amorphous phase of Hf2Si2O5N2, reaction Si-N + H2O → Si-OH + H-N of one molecule with one Si-N bond, at one 1.69 Å bond picked as typical, with the attacked Si bonded to 3 O and 1 N, and the leaving N to 2 Si and 1 Hf at angles of 121° and 139° to the bond | transition-state theory on r²SCAN+rVV10 (remark: not checked against measurements; a learned potential made the glass; other bonds change too; includes the molecule's move from another atom, where it may react more easily; the attacked bond doesn't fully break; no tunnelling or back reaction) | log10 of the attempt frequency in s⁻¹ at 25 °C, including the zero-point energy factor 15.2 | log10 of the attempt frequency in s⁻¹ at 400 °C, including the zero-point energy factor 14.1 | log10 of the attempt frequency in s⁻¹ at 900 °C, including the zero-point energy factor 13.8
gas-phase conversion of GeCl4 to GeCl3NHNH2 via protonolysis by N2H4 with release of HCl | PW6B95-D3(BJ)//ωB97X-D3(BJ) (remark: the same calculation in ωB97M-V missed its lab check on activation energies) | H(TS) − H(separated reactants) at 298 K on the singlet (S = 0) surface 52.2 kJ mol⁻¹